A surface Ga atom (bonded to 3 As, and to Si of the adsorbate; 0.2 Å below the adsorbate-free surface's top heavy atom) beside the adsorbed product of the step Si2Cl6 → SiCl3* + SiCl3* (SiCl3 = trichlorosilyl) on clean GaAs(110) slab (coverage 0.74 per nm²) was studied in r2SCAN+rVV10 (remark: the product may have lower forms), where its min. Ga-As bond distance equals 2.44 Å, its longest Ga–As bond equals 2.58 Å and its gallium–silicon bond distance to the adsorbate equals 2.43 Å.